First-principles data

1. copper difluoride (space group Cmce), on the lattice of AuF2: DFT-LDA total magnetic moment per atom 0.00 Bohr magnetons per atom
2. Sc3UCo6Ge2 (scandium uranium cobalt germanide) (space group P3m1), +3% biaxial strain in the (0001) plane: DFT (PBEsol) DOS within ~0.4 eV of EF 1.044 states/eV per atom, elastic strain energy 20.34 meV atom⁻¹, avg. in-plane stress (+ = tension) 7.470 GPa
3. intermetallic Ti5Mg2 (space group C2/m): r2SCAN meta-GGA formation energy from the elements 0.17 eV per atom
4. C6H4ClNO (space group P21), at 1 GPa: rVV10 volume per atom 10.4 Å³ per atom
5. intermetallic Nb2MnCu9 (space group P4/mmm): DFT (PBEsol) (remark: not the ground state) volume per atom 13.0 Å³ per atom
6. CaPd4O8 (calcium palladium oxide) (space group R-3m): r2SCAN meta-GGA volume per atom 14.1 Å³ per atom
7. In5AlGa2PAs7 (space group Pm), -3% biaxial strain in the (100) plane: HSE06 hybrid DFT calculated band gap Eg 0.87 eV
8. NaLiBeGeSe4 (space group I-4), +1% uniaxial strain along [001]: revTPSS mh* (harmonic average over directions) 0.655 m_0, elastic strain energy 0.051 meV atom⁻¹, σ_uniaxial (tensile > 0) 0.124 GPa
9. C14H14Cl2N2OZn (space group P-1): HSE06+D3 calculated minimum direct band gap 2.855 eV
10. CoIr2In3 (space group P-3m1), on the lattice of CoNi2In3: HSEsol total magnetic moment per atom 0.26 Bohr magnetons per atom
11. TiNb4C4 (space group I4/m): DFT (PBEsol) B0 242 GPa
12. CdGa4Se7 (cadmium gallium selenide) (space group C2/c): r2SCAN meta-GGA formation energy from the elements -0.64 eV per atom
13. W2Co3Ag3 (space group Amm2): DFT-LDA DOS within ~0.2 eV of EF 0.990 states/eV per atom
14. La3LuSc2O9 (lanthanum lutetium scandium oxide) (space group P3m1): SevenNet-0 (machine-learned potential) C11 119.9 GPa, C12 205.5 GPa, C13 90.49 GPa, C33 155.5 GPa, C44 47.10 GPa
15. Sc4SeS3 (space group Cmmm): r2SCAN meta-GGA volume per atom 18.5 Å³ per atom
16. TiS2O6 (space group P-3m1): DD-RSH-CAM calculated minimum direct band gap 4.465 eV, median optical excitation energy 7.787 eV